Task: estimate the DFT-r2SCAN result for the point defect Bi_Cu in güggenite (MgCu2O3) (Bi doping level: 12.5%).
Answer: lattice constant a 4.033 Å, b-axis lattice constant 9.811 Å, cell length c 3.256 Å, mean distance between the dopant and its 4 nearest neighbours 2.325 Å and relative change in mean atomic volume 7.154 %

Task: estimate the DFT-r2SCAN result for TiMoCoAl (F-43m, No. 216).
Answer: lattice constant a 6.137 Å